DFT results

- Ga2Se3 (gallium(III) selenide) [P-3m1], orbitals: Ga Se: r²SCAN+rVV10 share of Ga p at the bottom of a free layer's empty states 22 %, share of Se s at the bottom of a free layer's empty states 2 %, share of Se p at the bottom of a free layer's empty states 37 %